HSE06@PBE run on Ge1 O6 Si2 [C2, no. 5], Sb_Ge defect, 1 of 4 replaced finished: calculated maximum bandgap in the neighbourhood of the Fermi energy = 2.536 eV, calculated energy of the lowest unoccupied state relative to the highest occupied state = 1.868 eV, total spin magnetic moment of the cell = 1 Bohr magnetons, maximum site-projected spin moment = 0.197 Bohr magnetons
DFT-HSE06 run on aluminum nitride, Zn_Al defect, Zn doping level: 12.5% finished: calculated maximum bandgap in the neighbourhood of the Fermi energy = 4.326 eV, calculated energy of the lowest unoccupied state relative to the highest occupied state = 0.000 eV, total spin magnetic moment of the cell = 0.999 Bohr magnetons, maximum site-projected spin moment = 0.179 Bohr magnetons [expt.: undoped AlN (wurtzite, P63mc): band gap 6.2 eV (300 K, direct)]
revTPSS run on CaAs2O6 [P-31m], Ge substituting for As, 1 in 6 finished: calculated maximum bandgap in the neighbourhood of the Fermi energy = 3.954 eV, calculated energy of the lowest unoccupied state relative to the highest occupied state = 0.000 eV
DFT-HSE06 run on antifluorite lithium selenide [Fm-3m, no. 225] finished: calculated maximum bandgap in the neighbourhood of the Fermi energy = 3.815 eV, calculated energy of the lowest unoccupied state relative to the highest occupied state = 3.815 eV
PBE0@PBE run on Be3 O4 Zn1 [I-42m, no. 121], neutral Zn_Be defect (site 2 of 2), +0.5% biaxial strain in the (001) plane, 32-atom supercell finished: calculated maximum bandgap in the neighbourhood of the Fermi energy = 6.726 eV, calculated energy of the lowest unoccupied state relative to the highest occupied state = 6.726 eV
DFT-PBEsol run on InGaAl2N4 [Pm], neutral Al-on-In antisite, 32-atom cell finished: calculated maximum bandgap in the neighbourhood of the Fermi energy = 2.127 eV, calculated energy of the lowest unoccupied state relative to the highest occupied state = 2.127 eV
DFT-HSE06 run on ordered Hg0.5Zn0.5Se0.5Te0.5 [R3m, no. 160], neutral Te_Se defect, 28-atom simulation cell finished: calculated maximum bandgap in the neighbourhood of the Fermi energy = 0.825 eV, calculated energy of the lowest unoccupied state relative to the highest occupied state = 0.825 eV
DFT-PBE run on O6 Pb1 Sr1 Ti2 [P4mm, no. 99], Ta_Ti defect, Ta doping level: 25% (remark: doubtful: the moment doesn't fit the electron count, so bands are partly filled on this k-mesh) finished: calculated maximum bandgap in the neighbourhood of the Fermi energy = 1.883 eV, calculated energy of the lowest unoccupied state relative to the highest occupied state = 0.000 eV [expt.: Pb0.5Sr0.5TiO3 (alloy): optical gap 3.55 eV (film)]